Computed values

LDA predicts that V₃GeN [Cmcm, orthorhombic] has a near-Fermi-level density of states (DOS, window half-width ≈ 0.2 eV) of 0.777 states/eV per atom.
LDA predicts that HfPtSi₂ [Pmc2₁, orthorhombic] (-3.6% biaxial strain in the (010) plane) (remark: doubtful: it relaxed to a cell whose proportions differ from the given one's by over 8%) has a near-Fermi-level density of states (DOS, window half-width ≈ 0.2 eV) of 0.430 states/eV per atom, a strain energy E_s of 26.98 meV/atom and an avg. in-plane stress (+ = tension) of -8.262 GPa.
PBE gives VWMoSi₆ [Fmm2, orthorhombic] (+6.75% shear strain between [100] and [010]) a near-Fermi-level density of states (DOS, window half-width ≈ 0.2 eV) of 0.344 states/eV per atom, a strain energy E_s of 38.16 meV/atom and a stress in shear of 13.46 GPa.
r2SCAN+rVV10 gives VPtS₂Se₂ [C2/m, monoclinic] (+2% uniaxial strain along [001]) a near-Fermi-level density of states (DOS, window half-width ≈ 0.2 eV) of 0.373 states/eV per atom, a spin polarization near E_F of 55.54 % and a maximum local spin moment of 1.462 Bohr magnetons.
PBE gives CuPt₇ [Fm3̄m, cubic] (+1% uniaxial strain along [110], other dimensions held) a near-Fermi-level density of states (DOS, window half-width ≈ 0.2 eV) of 1.191 states/eV per atom.
revTPSS gives HfWO₄ [P4/mmm, tetragonal] a near-Fermi-level density of states (DOS, window half-width ≈ 0.2 eV) of 0.720 states/eV per atom.
PBE predicts that K2BiNbO6 [P4/mmm] (remark: doubtful) has a near-Fermi-level density of states (DOS, window half-width ≈ 0.2 eV) of 0.134 states/eV per atom.
PBE gives hexagonal WC [P-6m2] (+3% biaxial strain in the (0001) plane, other dimensions held) a near-Fermi-level density of states (DOS, window half-width ≈ 0.2 eV) of 0.167 states/eV per atom, a mean Fermi speed of 4.783 10⁵ m/s, a strain energy E_s of 50.49 meV/atom and an avg. in-plane stress (+ = tension) of 23.84 GPa.
WC predicts that PtNiSi₂ [Pmn2₁, orthorhombic] (+1.6% biaxial strain in the (100) plane) has a near-Fermi-level density of states (DOS, window half-width ≈ 0.2 eV) of 0.320 states/eV per atom.
PW91 gives CaFe₂P₂ [I4/mmm, tetragonal] a near-Fermi-level density of states (DOS, window half-width ≈ 0.2 eV) of 0.405 states/eV per atom.
LDA gives Sr2AsH [P4/mmm] (-3% biaxial strain in the (001) plane, other dimensions held) (remark: doubtful) a near-Fermi-level density of states (DOS, window half-width ≈ 0.2 eV) of 0.029 states/eV per atom.
PBE predicts that Nb₂AsP [Imm2, orthorhombic] (remark: doubtful) has a near-Fermi-level density of states (DOS, window half-width ≈ 0.2 eV) of 0.184 states/eV per atom.
PBE predicts that Sr2ZrNbO6 [P4/mmm] (at 8 GPa) has a near-Fermi-level density of states (DOS, window half-width ≈ 0.2 eV) of 0.214 states/eV per atom.
LDA predicts that YGaPSb [Pmm2, orthorhombic] has a near-Fermi-level density of states (DOS, window half-width ≈ 0.2 eV) of 0.344 states/eV per atom and a mean Fermi speed of 3.922 10⁵ m/s.
PBEsol gives Ti₂ZrVSi₄ [Pmmm, orthorhombic] (on the lattice of Ti2TaVSi4) a near-Fermi-level density of states (DOS, window half-width ≈ 0.2 eV) of 0.532 states/eV per atom.
PBEsol predicts that SbO [Pm3̄m, cubic] has a near-Fermi-level density of states (DOS, window half-width ≈ 0.2 eV) of 0.231 states/eV per atom.